Simulation summary

dissociation of adsorbed CHCHCCHO into adsorbed CHCHCCO and H on Ru(10$\bar{1}$5); r²SCAN+rVV10//rev-vdW-DF2 (remark: not checked against measurements); reaction energy (each species adsorbed separately): -0.12 eV
β-Ga$_{2}$O$_{3}$, ($\mathrm{N_{O}}$–$\mathrm{Cl_{O}}$) defect complex, charge 0, on the O site with 3 Ga at 1.84 to 1.94 Å and the O site with 4 Ga at 1.87 to 2.07 Å, atom: Ga with 4 O at 1.94 to 2.06 Å, 1 N at 1.96 Å and 1 Cl at 2.44 Å, 2.0 Å from the defect; r2SCAN; Bader charge of Ga (ground state): 1.90 e; change in the Bader charge of Ga (from the perfect crystal): -0.10 e
non-crystalline SiO$_{2}$ with 4.1 surface OH groups per square nanometer, reaction O-H* + InCp → O-In* + CpH (InCp = (cyclopentadienyl)indium) at a full inhibitor layer of (dimethylamino)trimethylsilane (bound by SiMe3(NMe2) + H* → SiC3H9* + C2H7N; 2.8 per nm²), surface cell area 1.45 nm²; r²SCAN+rVV10 (remark: one patch of a glass that a learned potential made; the slab has a lower form); reacting H-C distance at the transition state: 1.41 Å; reacting In-O distance at the transition state: 2.27 Å; reacting O-H distance at the transition state: 1.25 Å; reacting In-C distance at the transition state (shortest of 5): 2.80 Å; reacting In-C distance at the transition state (longest of 5): 3.46 Å
GaInZnO$_{4}$ (R3m), O vacancy, ordered configuration, O site (1 Zn, 3 In neighbors), charge state q = 0, n$_{def}$ = 1 × 10²⁰ cm⁻³; PBEsol (partly with r²SCAN force constants) + T-matrix and Boltzmann transport (remark: the same calculation in r2SCAN missed its lab check; the real, disordered material conducts heat much less well; a lower structure may have been missed; this charge state may not be the stable one); mean phonon-defect scattering rate (0.5 THz): 0.19 ns⁻¹; mean phonon-defect scattering rate (1 THz): 5.1 ns⁻¹; mean phonon-defect scattering rate (1.5 THz): 220 ns⁻¹; mean phonon-defect scattering rate (2 THz): 71 ns⁻¹; mean phonon-defect scattering rate (3 THz): 48 ns⁻¹; mean phonon-defect scattering rate (4 THz): 56 ns⁻¹
the reaction BH3* + Cl* → BH2* + HCl* on Rh(111); harmonic transition-state theory on optB88-vdW//rev-vdW-DF2 (remark: the same calculation in rev-vdW-DF2 missed its lab check on barriers; probably too high; only an estimate, as no saddle converged); log10 of the forward rate constant in s⁻¹ (200 °C, per site at unit coverages): -0.2; log10 of the forward rate constant in s⁻¹ (300 °C, per site at unit coverages): 2.6; log10 of the forward rate constant in s⁻¹ (400 °C, per site at unit coverages): 4.6; log10 of the backward rate constant in s⁻¹ (300 °C, per site at unit coverages): 11.3
cubic In$_{2}$O$_{3}$, atom: In with 6 O at 2.13 to 2.23 Å; r²SCAN ΔSCF (remark: such values missed their lab check); core-level In 3d binding-energy shift (relative to the mean over In's sites in the perfect crystal): 0.01 eV
(211) Si surface (Fd$\bar{3}$m), 18.9 Å slab, relaxed in the 1×1 cell, a cut that shares one atomic plane's atoms between the two sides, for the Si atom 1.71 Å below the outermost atom; r2SCAN (remark: may depend on the slab's thickness; the slab may have begun to change phase, so it may depend on the thickness); outward displacement from the bulk site: 0.13 Å; lateral displacement from the bulk site: 0.13 Å; Bader charge: 0.06 e; shortest Si-Si distance: 2.406 Å
(100) 180° domain wall in orthorhombic Pca21 HfO$_{2}$, tetragonal pattern retained, half-cell shift of the polar layers, ε$_{a}$ = -3% and ε$_{b}$ = 0% normal to the polar axis; PBEsol (remark: not checked against measurements); wall energy: 495.9 mJ/m²; barrier for the whole wall to move one step (with oxygen staying in its cation tetrahedron): 13.4 mJ/m²; change in polarization across the wall (with oxygen staying in its cation tetrahedron): 117.0 μC/cm²